First-principles data

We ran r2SCAN+rVV10 on a Nb substitutional on Mg in MgZnSe₂ (space group No. 115) (alloy with ordered site occupancies) and found that its closest niobium–selenium distance, charge state +3 is 2.42 Å, its displacement of Nb from the lattice site in charge state +3 is 0.01 Å, its closest niobium–selenium distance, charge state +2 is 2.48 Å, its displacement of Nb from the lattice site in charge state +2 is 0.01 Å, its closest niobium–selenium distance, charge state +1 is 2.55 Å and its displacement of Nb from the lattice site in charge state +1 is 0.01 Å.